lanthanum palladium antimonide LaPdSb (F4̄3m)
functional: DFT-PBEsol
mean electron mass: 0.42 electron masses

InSbSe₄ (C2/m)
functional: optB88-vdW
remark: without LO-TO splitting
top optical phonon: 190 cm⁻¹

intermetallic Sr₄Sc₄In₃Ga (I4mm), -1% [110] uniaxial strain
functional: DFT-PBEsol
lattice constant a: 6.882 Å
lattice constant c: 15.28 Å
density: 4.335 g/cm³
mean distance to the nearest neighbour: 3.023 Å
shortest distance from In to its first shell of neighbours: 2.938 Å
longest distance from In to its first shell of neighbours: 3.607 Å

NbWAlCu (Pmm2)
functional: DFT-HSE06
remark: doubtful: it includes the strain energy of another functional's geometry
energy of formation: 0.09 eV per atom

ordered AlI₀.₅Br₀.₅ (C2/m), in the unit cell of Ga₂IBr
functional: PET-OMat-S+D3(BJ) (machine-learned potential)
lowest optical phonon at the zone centre (negative if imaginary): 12.36 cm⁻¹

intermetallic Ta₂Al₃ (P4/m)
functional: HISS+SOC
calculated band gap: 0.00 eV

Sn₂Zr₄CN (P3̄m1)
functional: PET-OMat-S (machine-learned potential)
volume: 17.8 Å³ per atom

intermetallic Ta₂NbAu (P4/mmm)
functional: PET-MAD-S 1.6 (machine-learned potential)
lowest optical phonon at the zone centre (negative if imaginary): 100.9 cm⁻¹

intermetallic MgZr₂Au₃ (P4/mmm)
functional: DFT-r2SCAN
energy of formation: -0.57 eV per atom

Y₂La₂O₄TeSe (Amm2)
functional: DFT-PBEsol
volume: 19.4 Å³ per atom

AgScSSe (Cm), under biaxial strain of -2% in the (010) plane
functional: MACE-MPA-0 (machine-learned potential)
lowest optical phonon at the zone centre (negative if imaginary): 59.15 cm⁻¹

SnCuAsTe (R3m)
functional: MS-PBEl
volume: 27.2 Å³ per atom